1. Cu2GaBTe4 (I-4, No. 82): DFT (r2SCAN) conduction-band effective mass 0.38 m₀
2. ordered MgSe0.8Te0.2 (I-4m2, No. 119): DFT (LDA) conduction-band effective mass 0.18 m₀
3. Mg5ZnSe6 (C2/m): DFT (LDA) conduction-band effective mass 0.27 m₀
4. CdSn2O3 (C2/m, No. 12), +2.4% uniaxial deformation along [010], cell otherwise fixed: DFT (r2SCAN) conduction-band effective mass 0.45 m₀